Computed values

According to r²SCAN, interstitial N in GaAl3P4 (P-43m) (an ordered alloy) (remark: this charge state isn't settled) has a closest nitrogen–phosphorus distance, charge state +1 of 1.61 Å.